Calculated properties

formula  space group  functional  remark  energy of formation [eV per atom]
Ba4Sr4Ca5  I4/m  AM05  doubtful: it includes the strain energy of another functional's geometry  0.12
CrAu8Ag2  P-1  PET-OMat-S (machine-learned potential)  not the ground state  -0.02
Fe7Co5Pd2  P4/mmm  LDA  doubtful: it includes the strain energy of another functional's geometry  0.06
Zn3CuO4  Pm-3m  SevenNet-l3i5 (machine-learned potential)  -  -1.07
Mo2CoB2  Immm  PBEsol  -  -0.56
Au5Cu4Ge  P4/mmm  vdW-DF  doubtful: it includes the strain energy of another functional's geometry  0.09
TaAuAg  P4/nmm  PBEsol  -  -0.10
SrPdSi3  I4mm  PBEsol  -  -0.61
ordered PbIn0.5Ga1.5O4  R-3m  MACE-MPA-0+D3(BJ) (machine-learned potential)  -  -1.70
MgZrPd2  Fm-3m  rVV10  doubtful: it includes the strain energy of another functional's geometry  -0.68
Sc2Pd3Au4  C2/m  mBEEF  doubtful: it includes the strain energy of another functional's geometry  -0.78
ordered RbInSe1.5S0.5  Pm  r2SCAN  -  -1.04